* Y2ZnGa2O7 [P63mc]: r²SCAN electron band mass 0.41 m_0
* Ga2CrS4 [C2/m]: r2SCAN+rVV10 electron band mass 0.39 m_0
* RbNbS2 [R3m]: r2SCAN+rVV10 electron band mass 0.51 m_0
* K3Cu3P2 [R-3m]: r2SCAN, without spin-orbit coupling electron band mass 0.45 m_0
* KTlSe [P4/nmm]: r²SCAN electron band mass 0.41 m_0
* KCaI3 [R3c]: r2SCAN+rVV10 electron band mass 1.25 m_0
* BiI3 [Pnma]: r2SCAN+D4 electron band mass 0.64 m_0
* MnS [P63/mmc]: r2SCAN+rVV10 electron band mass 0.78 m_0
* LuSI [R-3m]: r²SCAN electron band mass 0.92 m_0
* BiScO2Br2 [Pmma]: r2SCAN+rVV10 electron band mass 0.77 m_0
* LiSbS2 [P41212]: r2SCAN+rVV10 electron band mass 0.36 m_0
* Ge2Sb2Te5 [P3m1]: r2SCAN+D4 electron band mass 0.29 m_0
* PbTiO3 [Amm2]: r²SCAN electron band mass 1.04 m_0
* tetragonal AgGaS2: r²SCAN electron band mass 0.19 m_0
* Ga4P4Se3S13 [P1]: r2SCAN+rVV10 electron band mass 0.89 m_0
* NaMnAs [P4/nmm]: r2SCAN+rVV10 electron band mass 1.37 m_0
* Ba2ThMn2As4 [R-3m]: r²SCAN electron band mass 0.64 m_0
* SrCu2GeSe4 [Ama2]: r2SCAN+rVV10 electron band mass 0.39 m_0
* HgCdSbBr [Pmma]: r2SCAN+D4 electron band mass 0.22 m_0
* TeO2 [P21/c]: r²SCAN electron band mass 0.73 m_0
* AuCrSeS [R3m]: r2SCAN+rVV10 electron band mass 0.64 m_0
* RbMg4Sb3 [P4/mmm]: r2SCAN+rVV10 electron band mass 0.39 m_0
* Cd5Te4I2 [P-4m2]: r²SCAN electron band mass 0.15 m_0
* Rb2Sn2O3 [R-3m]: r2SCAN+rVV10 electron band mass 0.45 m_0
* α-Zr2N2S: r²SCAN electron band mass 0.44 m_0
* Sr2CdAs2 [Pmmn]: r²SCAN electron band mass 0.28 m_0
* Lu2O2S [P-3m1]: r²SCAN electron band mass 0.67 m_0
* Ca2GaSbO6 [P21/c]: r²SCAN electron band mass 0.47 m_0
* BaYCuTe3 [Cmcm]: r²SCAN electron band mass 0.52 m_0
* SrMg5Sb4 [P-3m1], carriers: electrons: HSE06 with spin-orbit coupling where it matters electron band mass 0.31 m_0
* Ag2TeBr6 [R-3]: r2SCAN+rVV10 electron band mass 2.25 m_0
* ZnBe2I4Br2 [P-4n2]: r2SCAN+rVV10 electron band mass 0.45 m_0